r2SCAN gives an In atom (bonded to 5 O at 2.05 to 2.22 Å) in a-In-Zn-O (cation ratio In:Zn = 2:1) (defect-free, melt-quenched sample 8) (remark: such values missed their lab check, which had only other elements; a learned potential made the glass) a quadrupole coupling constant C_Q of ¹¹⁵In of 255 MHz and a quadrupolar asymmetry parameter η_Q of 0.52.

LAK on r2SCAN geometries gives an In atom (bonded to 5 O; 3.94 Å from the defect) at an O vacancy (charge 0; the missing O was bonded to 2 In and 1 Ga; nearest metals In at 1.7 Å, In at 1.9 Å, Ga at 2.0 Å, In at 3.6 Å and In at 3.8 Å) in a-In-Ga-O (cation ratio In:Ga = 2:1) (remark: such values missed their lab check, which had only other elements; a learned potential made the glass) a quadrupole coupling constant C_Q of ¹¹⁵In of 317 MHz.